First-principles data

Task: estimate the r2SCAN + Boltzmann transport with a constant mean free path result for NbRh3 (P63/mmc) (r2SCAN structure) (remark: not checked against measurements).
Answer: orbital magnetoresistance with the field perpendicular to the current (three-axis average, field × mean free path = 100 T nm) 2.2 %, orbital magnetoresistance with the field perpendicular to the current (three-axis average, field × mean free path = 1000 T nm) 34 %, longitudinal orbital MR ratio [ρ(B) − ρ(0)]/ρ(0) at Bℓ = 100 T nm, three-axis mean 0.43 % and longitudinal orbital MR ratio [ρ(B) − ρ(0)]/ρ(0) at Bℓ = 1000 T nm, three-axis mean 5.6 %